Ni5Al3 in Cmmm, Al content 0.2 at.% above stoichiometry, b axis longer than a | RPBE + transition-state theory with r2SCAN vibrations (remark: the same calculation in r2SCAN missed its lab check on diffusion in compounds; a lower path may exist) | activation energy for net-transport (not tracer) diffusion of Ni along the b axis at 300 °C: 1.98 eV | log10 D_Ni (cm²/s) at 100 °C, ∥ b, net transport, not tracer: -29.1 | log10 D_Ni (cm²/s) at 300 °C, ∥ b, net transport, not tracer: -19.8 | log10 D_Ni (cm²/s) at 400 °C, ∥ b, net transport, not tracer: -17.2
amorphous Al2O3 sandwiched between two W(110) electrodes, Al atom (bonded to 2 O at 1.80 to 1.85 Å, 3 W at 2.61 to 3.24 Å and 1 Al at 2.81 Å; 2.1 Å into the amorphous Al2O3 from the electrode's outer plane) in a stack | LAK ΔSCF on r2SCAN geometries (remark: atoms' shifts narrowly missed their lab check; one small model of the interface; the stack has a lower, rebuilt form; the oxide's binding energies are probably too high) | Al 2p core-electron binding energy (CEBE) from the Fermi level, with one-line calibration to experiment: 73.15 eV
a-In–Ga–Zn–O with cation ratio In:Ga:Zn = 5:1:6, O atom (bonded to 1 In and 3 Zn; 3.50 Å from the defect) at an O vacancy (charge 0; the missing O was bonded to 1 In and 3 Zn; nearest metals In at 1.5 Å, Zn at 1.8 Å, Zn at 1.9 Å, Zn at 2.6 Å and Zn at 3.0 Å) | DFT (r2SCAN) (remark: such values missed their lab check; a learned potential made the glass) | electric quadrupole coupling constant C_Q of the O-17 nucleus: -3.41 MHz | electric-field-gradient (EFG) asymmetry η: 0.67
aqueous cleavage of the Si-O bond of Si(OH)2-O in the ring Si(OH)2O(SiH2O)4 (a cluster model of SiO2) by F⁻, extra explicit waters: 3, etchant: 1 M, mechanism: associative | ωB97M-V/C-PCM//B3LYP-D4 (remark: this method missed its lab check; the change with temperature is unreliable) | common logarithm of the transition-state theory (TST) rate per bond per second in 1 molar etchant at 80 °C: 4.0
dissociation of SnCl2(OH) into SnCl(OH) and Cl in the gas phase | r2SCAN-D4//ωB97X-D3(BJ) (remark: not checked against measurements) | dissociation energy at 0 K: 1.96 eV
clean C54 TiSi2(001) surface, surface Si atom (bonded to 2 Si and 3 Ti, and to O of the adsorbate; 0.1 Å above the adsorbate-free surface's top heavy atom) beside adsorbed atomic O, 0.64 nm⁻² coverage | PBEsol ΔSCF on r2SCAN+rVV10 geometries (remark: its lab check passed, but had no case like this; the thin slab distorts; the surface is metastable, as it has a lower form) | Si 2p3/2 core-level binding energy (CLBE, Fermi-level reference, aligned to one measured peak): 99.90 eV | Si 2p3/2 relative binding energy (substrate line set to zero): 0.74 eV
α-cristobalite SiO2(101) surface with 4.9 single silanol groups per nm², O atom (in C2H7O2Si; bonded to H and O; accepting an H bond from O, donating an H bond to O) of the adsorbed product of the step O-SiMe2(NMe2)* + H2O2 → O-SiMe2(OOH)* + HNMe2 (earlier: SiMe2(NMe2)2 binds at O-H and loses NMe2 as HNMe2), 0.61 nm⁻² coverage | HSE06 ΔSCF on r2SCAN+rVV10 geometries (remark: not checked against measurements; the product may have lower forms; less sure, as electrons probably drifted into a level that the hole pulls down) | ΔE_B(O 1s) relative to gas-phase H2O2 (O bonded to H and O): -1.51 eV
dissociative electron ionisation of an isolated FeH(CO)3 molecule giving neutral Fe(CO)3, H⁺ and 2 outgoing electrons | r2SCAN-D4//ωB97X-D3(BJ) (remark: not checked against measurements) | thermodynamic energy threshold E_thr at 0 K: 16.20 eV
coincidence interface of Cu(111) with β-Si3N4(0001), 9:1 lattice match, 0° rotation, strains of -0.3% and -0.3% in Si3N4 | DFT-PBEsol (remark: the same calculation in r2SCAN missed its lab check; an idealized interface) | interfacial work of adhesion: 2.28 J/m^2 | work of separation, with each side retaining its own interfacial atoms: 2.88 J/m^2
the gas-phase oxygen transfer Ru(dmbd)(CO)2 + N2O → RuO(dmbd)(CO)2 + N2, dmbd: 2,3-dimethylbutadiene | ωB97X-D3(BJ) | new Ru–O bond length in the first product: 1.72 Å | Mayer bond order (MBO) of the newly formed Ru–O bond in the first product: 1.65 | Hirshfeld stockholder charge on the first product's ruthenium atom: 0.44 e
elementary step SiBrI3* + * → SiBrI2* + I* on NbSi2(10-12) with Si termination | harmonic transition-state theory on RPBE//rev-vdW-DF2 (remark: it probably has a faster way to split) | common logarithm of the rate constant of the back reaction in s⁻¹ per site, at 300 °C and unit coverages: 0.4 | log10 of the fraction of gas-phase collisions with the surface that lead to reaction at 300 °C: -8.2
a-In–Ga–Zn–O with cation ratio In:Ga:Zn = 3:1:2, O vacancy (charge +1; the missing O was bonded to 2 In and 1 Ga; nearest metals Ga at 1.7 Å, In at 2.1 Å, In at 2.4 Å, Ga at 3.4 Å and Zn at 3.5 Å) | LAK on r2SCAN geometries (remark: not checked against measurements; a learned potential made the glass; this form is never the stable one in HSE06) | rms width of the whole ESR spectrum from In, Ga and H hyperfine coupling: 107.8 mT | rms EPR linewidth ΔB_rms (whole pattern, In, Ga and H hyperfine structure, top-contributing nucleus left out): 74.1 mT | participation ratio P of the spin distribution (~170-atom cell, whole cell = 1): 0.048
mono-Br-terminated Si(100)-(2×1) (one Br bonded to each dimer atom), etch step Br2(g) → Br (held as an anion, near the surface but with no covalent bond to it) + Br (on its neighbour Si and the site's own Si), with the surface's Si-Si (the named bond) parted (the first reaction of Br2 near the Si-Si back bond of (*Si)2SiBr2; once the site has reacted with 1 Br2), in-plane supercell area: 1.18 nm2 | transition-state theory on HSE06-D3(BJ)//r2SCAN+rVV10 with a ωB97M-V cluster correction (remark: r2SCAN+rVV10 missed its lab check on barriers; another bond may react more easily; includes the strain of a crowded layer; one ligand starts as a bridge to another atom) | log10 of the rate per vacant site in s⁻¹ for barrier crossing from the gas phase, 1 Torr and 25 °C: -22.7 | log10 of the rate per vacant site in s⁻¹ for barrier crossing from the gas phase, 1 Torr and 250 °C: -12.1 | log10 of the rate per vacant site in s⁻¹ for barrier crossing from the gas phase, 1 Torr and 600 °C: -6.3 | log10 of the rate constant (s⁻¹) from the adsorbed state at 25 °C: -15.7 | log10 of the rate constant (s⁻¹) from the adsorbed state at 250 °C: -3.8
cyclo[C(CH2CH2)CH(O)CHCHCHCH]* + O* → cyclo[C(CHCH2)CH(O)CHCHCHCH]* + OH* on Ru(10-15) | RPBE//rev-vdW-DF2 (remark: not checked against measurements) | reaction energy relative to isolated adsorbed species, without coadsorbate interactions: -0.38 eV
amorphous In-Ga oxide (In:Ga = 1:5), O atom (bonded to 3 Ga at 1.85 to 1.96 Å), defect-free, quenched sample 2 | HSE06 on r2SCAN geometries (remark: such values missed their lab check; a learned potential made the glass) | electric quadrupole coupling constant C_Q of the O-17 nucleus: 4.09 MHz
amorphous In-Zn-O with In:Zn = 1:3, O atom (bonded to 1 In and 3 Zn; 3.84 Å from the defect) at interstitial H (charge -1; as a hydroxyl; nearest metals Zn at 2.2 Å, Zn at 2.4 Å, Zn at 2.4 Å, Zn at 2.4 Å and Zn at 2.4 Å) | LAK on r2SCAN geometries (remark: such values missed their lab check; a learned potential made the glass; it may ionize in a larger cell; metals trap two of the electrons, and in HSE06 such forms are almost never as stable as charge +1) | electric quadrupole coupling constant C_Q of the O-17 nucleus: -1.94 MHz
gaseous InMe3(NH3), name: amminetrimethylindium | binary-encounter-Bethe (BEB) theory on Hartree-Fock orbitals with an ωB97M-V threshold (remark: not checked against measurements) | total electron-impact ionization cross section at 10 eV: 0.608 Å² | total electron-impact ionization cross section at 12 eV: 1.41 Å² | total electron-impact ionization cross section at 15 eV: 3.08 Å² | total electron-impact ionization cross section at 20 eV: 6.76 Å² | total electron-impact ionization cross section at 30 eV: 11.9 Å² | total electron-impact ionization cross section at 50 eV: 16.2 Å²
the gas-phase dissociative electron attachment e⁻ + HfCl4(C2H4) → HfCl4⁻ + C2H4 | r2SCAN-D4//ωB97X-D3(BJ) (remark: not checked against measurements) | thermodynamic energy threshold E_thr at 0 K: -0.95 eV
hydroxylated m-ZrO2(-111) with 4.5 bridging OH/nm², reaction O-H* + Hf(NMe2)4 → O-Hf(NMe2)3* + HNMe2 (Hf(NMe2)4 = tetrakis(dimethylamido)hafnium) at a full inhibitor layer of ethanol (bound by EtOH + OH* → C2H5O* + H2O; 4.5 per nm²), less one molecule per cell,, 10 Pa gas pressure, 1.33 nm² cell | transition-state theory on rev-vdW-DF2//r2SCAN+rVV10 (remark: not checked against measurements; with estimated vibrations) | log10(net TOF / s⁻¹) at 150 °C, without competing reactions: 1.9 | log10(net TOF / s⁻¹) at 250 °C, without competing reactions: 0.4 | log10(net TOF / s⁻¹) at 350 °C, without competing reactions: -0.6
near-interface V_N, Si3N4 on the polar faces of GaN, 1.4 Å into the amorphous Si3N4 from interface 2, the N face, (000-1), of GaN against Si3N4, total charge +1, reaction: the N vacancy + H2 → 2 H on its cations | hybrid DFT (HSE06) (remark: one path at one site in one model; the bonds that change differ from those named; the reactants have a lower arrangement; not checked against measurements) | activation barrier in the forward direction: 0.81 eV | reaction energy: -0.36 eV
amorphous In-Ga-Zn oxide (In:Ga:Zn = 1:3:6), O atom (bonded to 2 Ga and 1 Zn at 1.85 to 1.90 Å), defect-free, quenched sample 4 | DFT (r2SCAN) (remark: such values missed their lab check; a learned potential made the glass) | electric quadrupole coupling constant C_Q of the O-17 nucleus: 4.65 MHz | electric-field-gradient (EFG) asymmetry η: 0.64
aqueous cleavage of the Ge-Si bond of Ge(OSiH3)(SiH3)2-SiH3 (a cluster model of SiGe under its native oxide) by F⁻, extra explicit waters: 3, etchant: 1 M, mechanism: associative | ωB97M-V/SMD//B3LYP-D4 (remark: this method missed its lab check; no saddle was found, so a constrained structure stands in for it) | electronic energy of TS1 (Ge–F bond formation) relative to the isolated reactants: -18.6 kJ/mol
one added water molecule (whole or as two hydroxyls) in amorphous In-Zn oxide (In:Zn = 5:1), at a site beside a void where it rests at charge 0 as two hydroxyls, with O bonded to In at 2.23 Å, In at 2.32 Å, In at 2.50 Å, and O bonded to In at 2.14 Å, In at 2.31 Å, In at 2.41 Å, Fermi level at the conduction band minimum, against water vapour | hybrid DFT (HSE06) (remark: a learned potential made the glass; not checked against measurements, and a related check on crystals missed; without dispersion; one site in one model) | defect formation energy, q = 0: -0.77 eV
amorphous In-Zn-O with In:Zn = 1:2, O atom (bonded to 3 In and 1 Zn at 2.13 to 2.21 Å), pristine structure from quench run 1 | HSE06 on r2SCAN geometries (remark: such values missed their lab check; a learned potential made the glass) | electric quadrupole coupling constant C_Q of the O-17 nucleus: 2.63 MHz